r²SCAN run on BaCa6O(PO4)4 (space group R-3m, no. 166) finished: 5p orbital population per Ba atom (occupied states) = 5.9, band center ε_5p − E_VBM of occupied Ba states = -11.01 eV, 3p orbital population per P atom (occupied states) = 1.0, band center ε_3p − E_VBM of occupied P states = -5.61 eV, 2p orbital population per O atom (occupied states) = 5.2, band center ε_2p − E_VBM of occupied O states = -3.18 eV
r²SCAN run on ZnScInS4 (space group Imma, no. 74) finished: 3p orbital population per S atom (occupied states) = 4.9, band center ε_3p − E_VBM of occupied S states = -2.10 eV
r2SCAN+rVV10 run on CH3KO4S (space group P21/c, no. 14) finished: 3p orbital population per K atom (occupied states) = 6.0, band center ε_3p − E_VBM of occupied K states = -10.76 eV, 1s orbital population per H atom (occupied states) = 0.7, band center ε_1s − E_VBM of occupied H states = -4.44 eV, 2p orbital population per C atom (occupied states) = 3.0, band center ε_2p − E_VBM of occupied C states = -4.57 eV
r2SCAN+rVV10 run on RbPbCuBr4 (space group P21/m, no. 11) finished: 4p orbital population per Rb atom (occupied states) = 6.0, band center ε_4p − E_VBM of occupied Rb states = -10.89 eV, 6s orbital population per Pb atom (occupied states) = 2.0, band center ε_6s − E_VBM of occupied Pb states = -7.80 eV, 6p orbital population per Pb atom (occupied states) = 1.4, 3d orbital population per Cu atom (occupied states) = 9.8
r²SCAN run on AcAg5S4 (space group P-1, no. 2) finished: 4d orbital population per Ag atom (occupied states) = 9.8, band center ε_4d − E_VBM of occupied Ag states = -3.81 eV, 6d orbital population per Ac atom (occupied states) = 1.8, 5f orbital population per Ac atom (occupied states) = 0.5, band center ε_5f − E_VBM of occupied Ac states = -2.42 eV, 3p orbital population per S atom (occupied states) = 4.8
r²SCAN run on RaNiH4 (space group Cmcm, no. 63) finished: 3d orbital population per Ni atom (occupied states) = 8.9, nickel 3d band centre (filled states only, Fermi level at zero) = -2.30 eV, 1s orbital population per H atom (occupied states) = 1.3, hydrogen 1s band centre (filled states only, Fermi level at zero) = -4.90 eV
r²SCAN run on NiIrSn4 (space group P4/mmm, no. 123) finished: 3d orbital population per Ni atom (occupied states) = 8.9, nickel 3d band centre (filled states only, Fermi level at zero) = -2.16 eV, 5d orbital population per Ir atom (occupied states) = 8.2, iridium 5d band centre (filled states only, Fermi level at zero) = -3.04 eV, 5s orbital population per Sn atom (occupied states) = 1.4, tin 5s band centre (filled states only, Fermi level at zero) = -7.89 eV
r2SCAN+rVV10 run on CrZr3Te8 (space group R-3m, no. 166) finished: 3d orbital population per Cr atom (occupied states) = 4.9, chromium 3d band centre (filled states only, Fermi level at zero) = -1.93 eV, 4d orbital population per Zr atom (occupied states) = 2.9, 5s orbital population per Te atom (occupied states) = 1.8, tellurium 5s band centre (filled states only, Fermi level at zero) = -10.73 eV, 5p orbital population per Te atom (occupied states) = 4.4